Computed values

AuPt₅ [P4/mmm, no. 123], +1.2% biaxial strain in the (001) plane / BEEF-vdW / lowest zone-centre optic mode frequency (negative when imaginary) 43.68 1/cm
BaCdOSe [P6₃mc, no. 186] / r2SCAN+D4 / lowest zone-centre optic mode frequency (negative when imaginary) 43.40 1/cm / average electronic part of the relative permittivity 4.950 / polarization-averaged long-wavelength refractive index 2.225 / signed birefringence (n_ε − n_ω) -0.217